DFT results

Y3Sc4GaN8 [Pm] by PET-OMat-S (machine-learned potential) => lowest Γ-point phonon frequency excluding acoustic modes (imaginary reported as negative) 64.97 cm-1
hexagonal TaWTe4 [P-6m2] by SCAN => DOS within ~0.2 eV of EF 0.504 states/eV per atom